Relaxed structures from a DFT study of Y on Ga's site at the threading edge (a-type) dislocation in GaN (P63mc)

They can include metastable forms and reference structures, such as a clean host or a free molecule. Learned potentials proposed many of the starting structures, and made any amorphous part.

The defect in the dipole's cell (Ga339N340Y, charge +2), relaxed in r2SCAN:
680
Lattice="27.1075 0 -0.0001 1.6682 27.6389 -0.0003 0 0 10.3674" pbc="T T T"
Ga 22.825 0.218 0.005
Ga 16.056 0.332 0.003
Ga 26.228 0.371 0.003
Ga 12.664 0.524 0.001
Ga 2.527 0.55 0.002
Ga 5.92 0.698 0.002
Ga 9.278 0.692 0.001
Ga 24.465 2.957 -0.001
Ga 0.731 3.1 0
Ga 14.462 3.093 -0.001
Ga 4.148 3.292 0
Ga 11.059 3.295 -0.001
Ga 7.607 3.458 0.002
Ga 27.412 8.526 -0.001
Ga 3.336 8.741 0
Ga 22.708 11.149 -0.001
Ga 25.769 11.246 -0.001
Ga 21.175 13.903 0
Ga 18.148 14.031 -0.001
Ga 24.225 13.953 0.001
Ga 22.712 16.604 0.007
Ga 19.671 16.693 0.004
Ga 1.525 17.17 0
Ga 4.559 17.345 0
Ga 18.377 19.746 0.008
Ga 26.979 19.881 0.004
Ga 2.943 20.058 0.001
Ga 12.315 20.107 0
Ga 6.062 20.156 0
Ga 9.196 20.172 -0.001
Ga 22.815 25.11 0.016
Ga 19.341 25.193 0.009
Ga 26.295 25.275 0.008
Ga 2.589 25.458 0.002
Ga 5.941 25.594 0
Ga 9.254 25.634 0
Ga 12.567 25.566 -0.001
Ga 21.22 19.056 0.169
N 20.484 22.483 1.849
N 18.028 8.44 1.947
N 21.16 8.381 1.947
N 24.299 8.413 1.947
N 27.415 8.537 1.946
N 14.933 8.581 1.945
N 3.345 8.755 1.938
N 11.915 8.796 1.936
N 6.162 9.161 1.895
N 9.107 9.188 1.891
N 19.64 11.193 1.939
N 22.705 11.169 1.939
N 16.605 11.332 1.94
N 25.758 11.267 1.939
N 1.655 11.478 1.938
N 13.612 11.54 1.938
N 4.586 11.789 1.926
N 10.682 11.823 1.924
N 7.631 11.929 1.922
N 21.18 13.944 1.931
N 24.204 13.993 1.933
N 18.175 14.078 1.936
N 27.194 14.205 1.935
N 15.194 14.297 1.938
N 3.053 14.476 1.935
N 12.219 14.523 1.934
N 6.093 14.635 1.933
N 9.175 14.65 1.932
N 22.685 16.706 1.925
N 19.718 16.806 1.931
N 25.648 16.91 1.929
N 16.762 17.051 1.939
N 1.509 17.189 1.939
N 13.768 17.255 1.938
N 4.55 17.356 1.939
N 7.635 17.42 1.939
N 10.722 17.385 1.939
N 21.258 19.585 1.91
N 24.075 19.579 1.906
N 18.392 19.794 1.949
N 26.997 19.895 1.943
N 15.39 19.98 1.939
N 2.949 20.065 1.942
N 12.316 20.113 1.943
N 6.064 20.158 1.944
N 9.197 20.174 1.944
N 24.97 22.497 1.941
N 28.241 22.702 1.948
N 19.454 0.15 1.969
N 22.808 0.164 1.974
N 16.063 0.295 1.968
N 26.221 0.33 1.966
N 2.524 0.517 1.965
N 12.666 0.496 1.966
N 5.919 0.679 1.97
N 9.278 0.674 1.97
N 17.821 2.92 1.963
N 21.135 2.875 1.962
N 24.459 2.924 1.964
N 0.73 3.068 1.963
N 14.464 3.065 1.964
N 4.147 3.262 1.968
N 11.06 3.268 1.969
N 7.606 3.454 1.983
N 19.519 5.626 1.956
N 22.774 5.619 1.956
N 16.254 5.711 1.959
N 26.052 5.693 1.959
N 2.275 5.85 1.964
N 12.941 5.874 1.964
N 5.695 6.121 1.977
N 9.529 6.15 1.976
N 17.329 22.606 1.961
N 4.377 22.837 1.952
N 14.078 22.785 1.954
N 7.615 22.902 1.952
N 10.845 22.885 1.953
N 22.799 24.995 2
N 19.328 25.155 1.98
N 26.29 25.231 1.971
N 2.587 25.428 1.962
N 15.916 25.374 1.961
N 12.566 25.547 1.961
N 5.938 25.572 1.961
N 9.253 25.617 1.961
Ga 19.47 2.012 2.592
Ga 22.801 2.023 2.594
Ga 16.112 2.142 2.592
Ga 26.178 2.167 2.594
Ga 12.722 2.335 2.595
Ga 2.475 2.35 2.597
Ga 5.904 2.53 2.6
Ga 9.305 2.528 2.599
Ga 21.143 4.721 2.591
Ga 17.868 4.766 2.591
Ga 24.426 4.766 2.592
Ga 0.642 4.899 2.594
Ga 14.561 4.901 2.592
Ga 4.034 5.088 2.601
Ga 11.18 5.099 2.598
Ga 7.602 5.308 2.637
Ga 16.433 7.549 2.591
Ga 19.576 7.466 2.591
Ga 22.738 7.459 2.591
Ga 25.897 7.528 2.592
Ga 1.91 7.667 2.593
Ga 13.336 7.694 2.592
Ga 4.933 7.871 2.593
Ga 10.333 7.896 2.59
Ga 21.166 10.213 2.591
Ga 24.259 10.245 2.592
Ga 18.082 10.275 2.592
Ga 15.041 10.423 2.591
Ga 27.325 10.373 2.592
Ga 3.224 10.593 2.591
Ga 12.049 10.637 2.589
Ga 6.141 10.956 2.594
Ga 9.134 10.977 2.592
Ga 19.641 13.017 2.59
Ga 22.705 12.989 2.591
Ga 25.758 13.094 2.59
Ga 16.619 13.169 2.589
Ga 1.651 13.316 2.589
Ga 13.636 13.385 2.588
Ga 4.614 13.604 2.592
Ga 10.667 13.637 2.591
Ga 7.639 13.731 2.592
Ga 21.174 15.75 2.59
Ga 24.225 15.802 2.59
Ga 18.165 15.905 2.588
Ga 27.215 16.032 2.589
Ga 15.199 16.14 2.588
Ga 3.078 16.302 2.591
Ga 12.21 16.352 2.589
Ga 6.109 16.455 2.591
Ga 9.171 16.47 2.591
Ga 22.657 18.508 2.592
Ga 19.757 18.641 2.591
Ga 25.638 18.714 2.591
Ga 16.825 18.893 2.591
Ga 1.479 19.02 2.593
Ga 13.814 19.09 2.588
Ga 4.534 19.184 2.59
Ga 7.636 19.248 2.59
Ga 10.741 19.214 2.589
Ga 18.891 21.59 2.566
Ga 26.727 21.708 2.593
Ga 15.644 21.801 2.577
Ga 2.803 21.89 2.587
Ga 12.431 21.942 2.586
Ga 6.016 21.988 2.587
Ga 9.225 22.005 2.587
Ga 20.995 24.19 2.623
Ga 24.629 24.312 2.605
Ga 17.545 24.432 2.58
Ga 28.055 24.524 2.593
Ga 14.194 24.616 2.586
Ga 4.3 24.667 2.59
Ga 7.606 24.737 2.589
Ga 10.891 24.72 2.589
Ga 22.796 26.9 2.599
Ga 19.392 27.018 2.585
Ga 26.224 27.073 2.595
Ga 15.985 27.211 2.591
Ga 2.53 27.259 2.594
Ga 5.92 27.411 2.593
Ga 12.605 27.389 2.592
Ga 9.264 27.461 2.593
Ga 7.642 8.427 2.717
Ga 23.818 21.236 2.744
N 21.145 4.735 4.549
N 17.869 4.783 4.549
N 24.426 4.786 4.549
N 16.437 7.546 4.537
N 19.578 7.468 4.539
N 22.738 7.462 4.539
N 25.895 7.53 4.537
N 1.905 7.664 4.533
N 13.345 7.686 4.531
N 4.921 7.856 4.524
N 10.351 7.878 4.521
N 7.647 8.145 4.513
N 21.165 10.206 4.533
N 24.265 10.237 4.533
N 18.076 10.263 4.533
N 15.032 10.403 4.532
N 27.337 10.357 4.532
N 3.241 10.573 4.53
N 12.037 10.616 4.528
N 6.161 10.909 4.51
N 9.12 10.933 4.508
N 19.633 13 4.527
N 22.711 12.976 4.527
N 16.603 13.146 4.528
N 25.777 13.074 4.527
N 1.672 13.294 4.529
N 13.619 13.36 4.529
N 4.634 13.576 4.523
N 10.651 13.609 4.522
N 7.641 13.706 4.519
N 21.173 15.724 4.519
N 24.247 15.777 4.519
N 18.149 15.877 4.522
N 27.228 16.015 4.527
N 15.19 16.118 4.53
N 3.092 16.281 4.529
N 12.199 16.33 4.529
N 6.116 16.437 4.528
N 9.167 16.452 4.527
N 22.693 18.439 4.5
N 19.747 18.575 4.509
N 25.614 18.716 4.522
N 16.842 18.876 4.532
N 1.47 19.006 4.535
N 13.819 19.074 4.535
N 4.532 19.173 4.535
N 7.635 19.239 4.535
N 10.742 19.203 4.535
N 15.661 21.8 4.542
N 2.787 21.893 4.545
N 12.439 21.943 4.544
N 6.011 21.992 4.544
N 9.226 22.008 4.543
N 19.469 2.033 4.558
N 22.804 2.045 4.557
N 16.109 2.176 4.554
N 26.18 2.2 4.555
N 2.478 2.387 4.559
N 12.719 2.37 4.559
N 5.907 2.559 4.569
N 9.302 2.555 4.569
N 0.641 4.926 4.551
N 14.562 4.926 4.551
N 4.037 5.124 4.562
N 11.178 5.132 4.562
N 7.606 5.326 4.596
N 23.534 21.328 4.564
N 18.939 21.59 4.571
N 26.669 21.712 4.552
N 20.998 24.206 4.606
N 24.623 24.326 4.572
N 17.552 24.459 4.553
N 28.045 24.541 4.557
N 14.198 24.634 4.552
N 4.296 24.687 4.552
N 10.893 24.735 4.551
N 7.605 24.753 4.551
N 22.794 26.914 4.57
N 19.388 27.058 4.552
N 26.224 27.103 4.56
N 15.984 27.244 4.556
N 2.529 27.292 4.556
N 5.921 27.44 4.558
N 12.603 27.415 4.558
N 9.264 27.484 4.558
Ga 19.45 0.186 5.189
Ga 22.814 0.199 5.185
Ga 16.05 0.342 5.186
Ga 26.226 0.369 5.187
Ga 12.66 0.529 5.185
Ga 2.527 0.55 5.186
Ga 5.92 0.699 5.185
Ga 9.277 0.692 5.185
Ga 17.819 2.946 5.182
Ga 21.136 2.898 5.183
Ga 24.461 2.951 5.182
Ga 0.73 3.099 5.184
Ga 14.461 3.096 5.182
Ga 4.148 3.292 5.184
Ga 11.059 3.297 5.183
Ga 7.607 3.458 5.186
Ga 19.521 5.635 5.18
Ga 22.773 5.63 5.18
Ga 16.259 5.719 5.178
Ga 26.047 5.705 5.179
Ga 2.267 5.859 5.177
Ga 12.949 5.881 5.175
Ga 5.698 6.13 5.175
Ga 9.523 6.16 5.173
Ga 18.03 8.431 5.181
Ga 21.16 8.376 5.181
Ga 24.298 8.406 5.181
Ga 27.411 8.525 5.182
Ga 14.939 8.567 5.181
Ga 3.336 8.74 5.184
Ga 11.927 8.78 5.181
Ga 6.194 9.118 5.172
Ga 9.082 9.146 5.169
Ga 19.635 11.176 5.182
Ga 22.707 11.152 5.182
Ga 25.767 11.248 5.182
Ga 16.597 11.312 5.181
Ga 1.665 11.459 5.181
Ga 13.607 11.521 5.179
Ga 4.606 11.767 5.179
Ga 10.668 11.803 5.179
Ga 7.634 11.915 5.18
Ga 21.176 13.914 5.184
Ga 18.157 14.048 5.181
Ga 24.22 13.962 5.183
Ga 27.213 14.183 5.181
Ga 15.179 14.275 5.179
Ga 3.074 14.455 5.181
Ga 12.204 14.505 5.181
Ga 6.104 14.624 5.181
Ga 9.171 14.639 5.181
Ga 22.701 16.64 5.184
Ga 19.698 16.742 5.185
Ga 25.664 16.894 5.183
Ga 16.748 17.031 5.182
Ga 1.526 17.168 5.183
Ga 13.757 17.237 5.182
Ga 4.561 17.344 5.183
Ga 7.638 17.413 5.182
Ga 10.717 17.374 5.182
Ga 24.047 19.591 5.184
Ga 18.416 19.768 5.192
Ga 26.989 19.88 5.183
Ga 15.4 19.966 5.188
Ga 2.949 20.058 5.185
Ga 12.32 20.106 5.183
Ga 6.066 20.156 5.183
Ga 9.2 20.172 5.183
Ga 24.925 22.496 5.184
Ga 17.319 22.629 5.184
Ga 28.229 22.711 5.181
Ga 4.376 22.849 5.183
Ga 14.083 22.794 5.182
Ga 7.616 22.912 5.182
Ga 10.849 22.893 5.182
Ga 22.818 25.045 5.201
Ga 19.279 25.239 5.189
Ga 26.296 25.271 5.191
Ga 15.906 25.407 5.187
Ga 2.59 25.459 5.186
Ga 5.942 25.594 5.184
Ga 9.254 25.634 5.183
Ga 12.564 25.567 5.183
Ga 21.259 19.253 5.352
Ga 20.444 22.536 5.426
N 16.05 0.318 7.149
N 26.222 0.331 7.149
N 2.523 0.516 7.149
N 12.662 0.5 7.149
N 17.819 2.925 7.147
N 21.136 2.878 7.146
N 24.461 2.926 7.146
N 0.73 3.068 7.147
N 14.459 3.073 7.147
N 19.519 5.627 7.14
N 22.774 5.62 7.14
N 16.253 5.712 7.142
N 26.053 5.693 7.142
N 2.275 5.85 7.147
N 12.938 5.877 7.147
N 18.028 8.439 7.13
N 21.16 8.38 7.13
N 24.3 8.412 7.13
N 27.416 8.536 7.129
N 14.932 8.581 7.129
N 3.345 8.755 7.122
N 11.914 8.797 7.12
N 6.162 9.161 7.079
N 9.107 9.188 7.075
N 19.639 11.19 7.122
N 22.705 11.166 7.122
N 16.603 11.329 7.123
N 25.76 11.264 7.122
N 1.656 11.478 7.122
N 13.611 11.54 7.121
N 4.587 11.789 7.11
N 10.681 11.823 7.108
N 7.631 11.929 7.106
N 21.179 13.935 7.115
N 24.209 13.982 7.115
N 18.171 14.07 7.117
N 27.195 14.204 7.12
N 15.193 14.296 7.121
N 3.053 14.476 7.118
N 12.219 14.524 7.118
N 6.093 14.636 7.116
N 9.175 14.65 7.116
N 22.692 16.675 7.103
N 19.711 16.785 7.111
N 25.65 16.909 7.117
N 16.758 17.048 7.121
N 1.509 17.189 7.123
N 13.767 17.255 7.122
N 4.55 17.356 7.122
N 7.635 17.42 7.122
N 10.721 17.385 7.122
N 24.073 19.561 7.106
N 18.388 19.779 7.111
N 26.995 19.894 7.124
N 15.389 19.983 7.126
N 2.949 20.065 7.127
N 12.315 20.113 7.126
N 6.063 20.158 7.127
N 9.197 20.174 7.127
N 24.965 22.499 7.144
N 17.304 22.62 7.131
N 28.236 22.701 7.136
N 4.375 22.836 7.136
N 14.071 22.787 7.135
N 7.613 22.902 7.136
N 10.843 22.885 7.136
N 19.287 25.222 7.146
N 2.585 25.427 7.146
N 15.91 25.381 7.149
N 12.563 25.549 7.145
N 5.938 25.572 7.145
N 9.252 25.618 7.145
N 19.45 0.159 7.158
N 22.812 0.171 7.153
N 5.918 0.679 7.153
N 9.277 0.675 7.154
N 4.147 3.262 7.152
N 11.058 3.269 7.152
N 7.606 3.455 7.166
N 5.695 6.121 7.16
N 9.528 6.151 7.159
N 21.263 19.538 7.154
N 22.807 25.022 7.164
N 26.288 25.232 7.155
N 20.554 22.467 7.302
Ga 19.47 2.02 7.777
Ga 22.804 2.029 7.776
Ga 16.105 2.155 7.778
Ga 26.178 2.168 7.778
Ga 2.475 2.35 7.78
Ga 12.72 2.338 7.78
Ga 5.904 2.53 7.784
Ga 9.304 2.529 7.783
Ga 21.144 4.723 7.775
Ga 17.868 4.769 7.775
Ga 24.427 4.768 7.775
Ga 0.643 4.899 7.777
Ga 14.558 4.906 7.776
Ga 4.035 5.088 7.784
Ga 11.178 5.101 7.782
Ga 7.602 5.308 7.821
Ga 16.433 7.549 7.775
Ga 19.576 7.467 7.775
Ga 22.739 7.459 7.775
Ga 25.897 7.528 7.776
Ga 1.911 7.667 7.777
Ga 13.335 7.695 7.775
Ga 4.933 7.871 7.777
Ga 10.332 7.896 7.773
Ga 21.166 10.212 7.774
Ga 24.26 10.243 7.775
Ga 18.081 10.274 7.775
Ga 15.04 10.422 7.774
Ga 27.326 10.371 7.776
Ga 3.225 10.593 7.775
Ga 12.048 10.637 7.773
Ga 6.141 10.956 7.777
Ga 9.134 10.978 7.776
Ga 19.639 13.012 7.772
Ga 22.706 12.985 7.773
Ga 25.761 13.088 7.773
Ga 16.616 13.165 7.771
Ga 1.652 13.316 7.773
Ga 13.634 13.385 7.771
Ga 4.615 13.604 7.775
Ga 10.666 13.637 7.775
Ga 7.638 13.731 7.776
Ga 21.172 15.74 7.769
Ga 24.231 15.789 7.77
Ga 18.159 15.895 7.765
Ga 27.217 16.032 7.773
Ga 15.196 16.138 7.771
Ga 3.078 16.303 7.774
Ga 12.208 16.352 7.773
Ga 6.109 16.455 7.775
Ga 9.171 16.47 7.774
Ga 22.659 18.464 7.765
Ga 19.751 18.614 7.759
Ga 25.639 18.715 7.78
Ga 16.821 18.888 7.775
Ga 1.477 19.021 7.775
Ga 13.811 19.09 7.773
Ga 4.533 19.184 7.774
Ga 7.635 19.248 7.773
Ga 10.74 19.215 7.773
Ga 18.821 21.568 7.774
Ga 26.715 21.706 7.774
Ga 15.63 21.806 7.774
Ga 2.8 21.89 7.772
Ga 12.427 21.943 7.771
Ga 6.014 21.988 7.771
Ga 9.223 22.005 7.771
Ga 20.969 24.321 7.762
Ga 24.624 24.32 7.788
Ga 17.543 24.441 7.777
Ga 28.052 24.523 7.776
Ga 14.191 24.618 7.773
Ga 4.299 24.667 7.773
Ga 7.605 24.737 7.773
Ga 10.89 24.72 7.773
Ga 22.803 26.918 7.779
Ga 19.372 27.051 7.785
Ga 26.225 27.075 7.778
Ga 15.982 27.217 7.777
Ga 2.53 27.259 7.777
Ga 5.919 27.411 7.777
Ga 12.603 27.39 7.776
Ga 9.264 27.461 7.777
Ga 7.642 8.427 7.901
Ga 23.749 21.243 7.857
N 19.468 2.04 9.741
N 22.811 2.06 9.74
N 16.108 2.173 9.741
N 26.182 2.202 9.739
N 2.478 2.387 9.742
N 12.72 2.367 9.743
N 21.145 4.738 9.733
N 17.868 4.784 9.733
N 24.429 4.79 9.733
N 0.642 4.927 9.735
N 14.562 4.925 9.735
N 4.038 5.124 9.746
N 11.178 5.131 9.746
N 16.436 7.545 9.72
N 19.577 7.467 9.722
N 22.739 7.462 9.722
N 25.896 7.532 9.721
N 1.905 7.664 9.716
N 13.344 7.684 9.715
N 4.921 7.857 9.708
N 10.35 7.877 9.705
N 7.646 8.145 9.697
N 21.165 10.204 9.717
N 24.266 10.236 9.716
N 18.075 10.26 9.716
N 15.029 10.4 9.715
N 27.338 10.356 9.716
N 3.241 10.574 9.713
N 12.035 10.614 9.712
N 6.16 10.91 9.694
N 9.119 10.932 9.692
N 19.63 12.994 9.711
N 22.713 12.972 9.711
N 16.595 13.135 9.711
N 25.78 13.07 9.711
N 1.67 13.297 9.713
N 13.614 13.356 9.713
N 4.633 13.576 9.707
N 10.649 13.609 9.706
N 7.639 13.706 9.703
N 21.171 15.713 9.704
N 24.256 15.764 9.701
N 18.126 15.85 9.702
N 27.223 16.024 9.712
N 15.177 16.107 9.713
N 3.089 16.283 9.713
N 12.194 16.329 9.712
N 6.114 16.437 9.711
N 9.165 16.452 9.711
N 22.706 18.4 9.679
N 19.689 18.518 9.683
N 25.589 18.738 9.711
N 16.811 18.847 9.716
N 1.46 19.009 9.719
N 13.808 19.072 9.718
N 4.527 19.174 9.719
N 7.632 19.239 9.718
N 10.737 19.203 9.718
N 23.414 21.372 9.716
N 18.826 21.496 9.713
N 26.638 21.711 9.734
N 15.646 21.803 9.735
N 2.776 21.893 9.73
N 12.433 21.944 9.729
N 6.007 21.992 9.728
N 9.223 22.009 9.727
N 17.576 24.444 9.745
N 21.065 24.362 9.727
N 28.041 24.541 9.74
N 14.201 24.634 9.737
N 4.294 24.686 9.736
N 10.893 24.736 9.735
N 7.605 24.753 9.735
N 26.227 27.108 9.743
N 15.987 27.239 9.742
N 2.53 27.291 9.74
N 5.921 27.439 9.742
N 12.603 27.415 9.742
N 9.264 27.484 9.742
N 5.907 2.558 9.752
N 9.302 2.554 9.752
N 7.607 5.326 9.78
N 24.614 24.339 9.757
N 22.819 26.963 9.753
N 19.384 27.051 9.753
Y 21.04 22.152 9.958
Ga 19.448 0.191 10.366
Ga 17.818 2.947 10.366
Ga 21.137 2.9 10.366
Ga 19.521 5.635 10.363
Ga 22.774 5.631 10.364
Ga 16.259 5.718 10.362
Ga 26.049 5.707 10.363
Ga 2.268 5.859 10.361
Ga 12.948 5.879 10.359
Ga 5.698 6.13 10.359
Ga 9.524 6.159 10.357
Ga 18.029 8.429 10.365
Ga 21.16 8.374 10.365
Ga 24.298 8.406 10.365
Ga 14.938 8.565 10.365
Ga 11.926 8.779 10.365
Ga 6.193 9.119 10.355
Ga 9.082 9.145 10.353
Ga 19.634 11.171 10.366
Ga 16.593 11.305 10.365
Ga 1.664 11.461 10.365
Ga 13.604 11.519 10.363
Ga 4.605 11.768 10.363
Ga 10.667 11.802 10.362
Ga 7.634 11.915 10.363
Ga 27.211 14.187 10.364
Ga 15.173 14.269 10.363
Ga 3.074 14.456 10.365
Ga 12.202 14.504 10.364
Ga 6.103 14.624 10.365
Ga 9.17 14.639 10.365
Ga 25.657 16.904 10.364
Ga 16.733 17.017 10.366
Ga 13.752 17.236 10.365
Ga 7.636 17.413 10.366
Ga 10.714 17.375 10.366
Ga 24.009 19.609 10.359
Ga 15.39 19.966 10.365
Ga 24.908 22.505 10.354
Ga 17.357 22.597 10.363
Ga 28.216 22.711 10.362
Ga 4.371 22.848 10.366
Ga 14.082 22.793 10.366
Ga 7.614 22.912 10.366
Ga 10.846 22.894 10.366
Ga 15.923 25.395 10.366
